Computed values

- PaC2 in I4/mmm: PBEsol calculated band gap 0.00 eV
- rock-salt ZnO in Fm-3m, (001) surface, 17.1 Å film: HSE06@PBE calculated band gap 2.58 eV [experimental value: bulk ZnO (wurtzite, P63mc): band gap 3.2 eV]
- HfSnS₄ in Imma, (110) facet, t_film = 10.4 Å: PBE electron affinity 5.17 eV
- Ta₆Mo in C2/m, (001) facet, t_film = 21.7 Å: RPBE work function 3.15 eV
- YSc₆InN₈ in Cmmm, neutral missing scandium atom (v_{Sc}) (site 2 of 2), 32-atom supercell, referenced to the pure elements: PET-OMat-S (machine-learned potential) formation energy 9.12 eV
- ZrNi₄Zn in F4̄3m: LDA density of states within about 0.4 eV of the Fermi level 0.669 states/eV per atom
- Hf₃O₈ in Cmmm, (010) facet, t_film = 16.8 Å: PBE work function 6.78 eV
- CoAl in P213: r²SCAN (remark: doubtful: the average over energy may be far from the value at the Fermi level itself, and can even change the other way) density of states within about 0.4 eV of the Fermi level 0.766 states/eV per atom
- B₂NP in R3m: SevenNet-0 (machine-learned potential) lowest optical phonon at the zone centre (negative if imaginary) 264.8 cm⁻¹
- MgSn5O6 in Cm, neutral Sn vacancy (site 5 of 5), 36-atom cell, from the pure elements: LDA (remark: doubtful: it includes the strain energy of another functional's geometry) formation energy 2.65 eV
- YScTaNbO₈ in P2: r2SCAN+D3(BJ)-ATM formation energy -3.47 eV/atom
- TiCrN₂ in P4/mmm: PBEsol (remark: without LO-TO splitting) highest zone-center phonon 549 cm-1